Simulation summary

Co3Si3Ge (Cm) / LDA (remark: doubtful: it includes the strain energy of another functional's geometry) / alloy formation enthalpy from the C2/m parent compounds Co3Ge4 and Co3Si4 0.920 meV atom⁻¹